- CaO3Ti [R3m]: DFT (PBE) (remark: without LO-TO splitting) highest optical phonon frequency at Γ 614 1/cm
- CuPt-ordered InP0.5As0.5: DFT (PBEsol) (remark: without LO-TO splitting) highest optical phonon frequency at Γ 300 1/cm